Crystal & Symmetry & System & Method & Remark & Result & observed \\
\hline
monoclinic TiVGeSi$_{3}$ & C2, monoclinic & (100) surface, t$_{film}$ = 4.1 Å & PBEsol & - & average nearest-neighbour interatomic distance 2.492 angstrom; distance between the top and bottom atomic planes of the slab 2.640 angstrom; smallest interatomic separation 2.473 angstrom & - \\
Ni & - & (11$\bar{2}$0) thin film, roughly 8 angstroms thick & PBE & - & DOS near E$_{F}$ (about ±0.2 eV) 1.688 states/eV per atom; DOS spin polarization near E$_{F}$ -81.75 %; largest atomic spin magnetic moment 0.771 μB & - \\
zincblende AlP & F$\bar{4}$3m, cubic & (110) surface, t$_{film}$ = 9.7 Å & HSE06 & - & ionisation energy 6.22 eV & - \\
CsCl-type CsI & Pm-3m & (110) surface, 13.2 Å film & HSE06 & - & ionisation energy 5.64 eV & CsI (Pm-3m): ionisation energy = 6.4 eV (photoemission threshold) \\
monoclinic InGa$_{4}$AlN$_{6}$ & Cm, monoclinic & neutral oxygen interstitial defect, supercell size: 36 atoms & PBEsol & - & maximum displacement of a host atom from its unrelaxed position 0.694 angstrom & - \\
orthorhombic AuCuSn$_{2}$ & Pnnm, orthorhombic & (001) surface, t$_{film}$ = 8.7 Å & MACE-MPA-0 (machine-learned potential) & - & surface energy σ 0.62 J/m² & - \\
cubic Mg$_{2}$ZnPd & Fm$\bar{3}$m, cubic & (110) surface, t$_{film}$ = 6.9 Å & r²SCAN & - & DOS near E$_{F}$ (about ±0.2 eV) 0.385 states/eV per atom & - \\
orthorhombic Fe$_{2}$Ni & Immm, orthorhombic & neutral vacancy on the iron sublattice, 27-atom host supercell, Fe-rich regime & PBEsol & - & E$_{f}$ 1.81 eV & - \\
Se & Pm-3m & I substituting for Se, 1 in 64 & PBEsol & - & DOS near E$_{F}$ (about ±0.4 eV) 0.501 states/eV per atom & - \\
hexagonal MoN & P6$_{3}$/mmc, hexagonal & neutral vacancy on the nitrogen sublattice, supercell size: 32 atoms & LDA & - & DOS near E$_{F}$ (about ±0.4 eV) 0.411 states/eV per atom & - \\
Zn₄SSeTe₂ & P3m1 & Cd incorporated on the Zn sublattice (Cd_Zn) (next to 1 S and 3 Te), sublattice concentration 1/16 & PBE & - & unit-cell parameter a 4.181 angstrom; unit-cell parameter c 13.68 angstrom; doped-site bond distance d$_{avg}$, averaged over the 4 nearest neighbours 2.686 angstrom; ΔV$_{atom}$/V$_{atom}$ 1.469 % & - \\
orthorhombic BaCaSr$_{2}$Zr$_{4}$O$_{12}$ & Imm2, orthorhombic & - & BLYP & - & m$_{e}$* 0.78 mₑ & - \\
W$_{2}$MoTe$_{2}$S$_{2}$Se$_{2}$ & - & two-dimensional structure & revTPSS & - & E$_{f}$ -0.53 eV per atom & - \\
rhombohedral KRbSn$_{2}$O$_{3}$ & R$\bar{3}$m, rhombohedral & - & LDA & doubtful: the cell and its end members may not have kept one structure & ΔE$_{mix}$ vs. R$\bar{3}$m Rb$_{2}$Sn$_{2}$O$_{3}$ and R$\bar{3}$m K$_{2}$Sn$_{2}$O$_{3}$ 2.685 meV/atom & - \\
trigonal SnSi$_{2}$Ge$_{3}$ & P3m1, trigonal & phosphorus atom occupying a germanium lattice site (next to 1 Ge and 3 Sn), 1 of 12 replaced & PBE & - & substitutional energy 0.04 eV & - \\
tetragonal TiNbRuAl$_{2}$ & I4mm, tetragonal & (110) surface, t$_{film}$ = 8.7 Å & LDA & - & E$_{vac}$ − E$_{F}$ 4.14 eV & - \\
Mo4SSe7 & Cm & sheet, 1 layer & r2SCAN+D3(BJ) & - & average nearest-neighbour interatomic distance 2.484 angstrom; vertical distance between the top and bottom atoms 3.363 angstrom; unit-cell parameter a 6.573 angstrom & - \\
orthorhombic Si$_{7}$Sb & Amm2, orthorhombic & middle one of the dopant pairs & MACE-MPA-0 (machine-learned potential) & - & pairwise interaction energy ΔE$_{int}$ (positive = repulsive) 0.118 eV & - \\
trigonal Si$_{2}$Ge$_{5}$C & P3m1, trigonal & neutral vacancy on the germanium sublattice (site 2 of 5), supercell size: 32 atoms & PBE & - & DOS near E$_{F}$ (about ±0.4 eV) 0.229 states/eV per atom & - \\
tetragonal Ga$_{5}$AsSb$_{4}$ & I$\bar{4}$, tetragonal & - & PBEsol & - & elastic constant C$_{44}$ 40.78 GPa & - \\
monoclinic MnCoSb$_{4}$ & P2/m, monoclinic & - & MACE-MPA-0 (machine-learned potential) & - & polycrystalline shear modulus in the Voigt-Reuss-Hill approximation 45.16 GPa; modulus of elasticity (Hill average) 107.2 GPa & - \\
Bi$_{6}$Sb$_{2}$SeS$_{11}$ & - & two-dimensional structure & PBEsol+D3(BJ) & doubtful & electron affinity 5.54 eV & - \\
Co2ZrSi2 & I4/mmm & - & PBEsol & - & unit-cell parameter a 3.702 angstrom; unit-cell parameter c 9.587 angstrom & - \\
FeRh & - & (110) thin film, ≈10 Å thick, Fe → In substitution at the outermost Fe sites & LDA & - & E$_{vac}$ − E$_{F}$ 4.47 eV & - \\
hcp Cd & P63/mmc & (0001) surface, 16.9 Å film & PBEsol+SOC & - & E$_{vac}$ − E$_{F}$ 4.03 eV & Cd (P63/mmc): work function = 4.11 eV (photoelectric) \\
Sn3Si & P-4m2 & - & PBEsol & - & maximum zone-centre vibrational frequency of the computational cell 314.5 1/cm; ΔE$_{mix}$ vs. Fd$\bar{3}$m Si and Fd$\bar{3}$m Sn 108.4 meV/atom & - \\
rhombohedral CdMnSe$_{2}$ & R3m, rhombohedral & (11$\bar{2}$0) surface, t$_{film}$ = 6.4 Å & PBE & - & surface energy σ 0.34 J/m² & - \\
rhombohedral PdAu & R$\bar{3}$m, rhombohedral & zinc atom occupying a gold lattice site, 1 of 16 replaced & PBE & doubtful: it includes the strain energy of another functional's geometry & substitutional energy -1.31 eV & - \\
Sb$_{2}$Se$_{2}$Te & - & two-dimensional structure, in-plane strain ε$_{xx}$ = ε$_{yy}$ = +1.5% & PBE & doubtful & electron affinity 4.56 eV & - \\
tetragonal SrPtGe$_{3}$ & I4mm, tetragonal & calcium atom occupying a strontium lattice site, 20% Ca doping & PBE & - & DOS near E$_{F}$ (about ±0.4 eV) 0.317 states/eV per atom & - \\
YAlO$_{3}$ & - & (11$\bar{2}$0) thin film, approximately 11 Å thick, indexed in the unit cell of the ordered structure & HSE06@PBE & - & electron affinity 2.11 eV & - \\
FeB-type TiSi & - & bismuth atom occupying a silicon lattice site, 25% Bi doping & LAK & - & DOS near E$_{F}$ (about ±0.4 eV) 0.471 states/eV per atom & - \\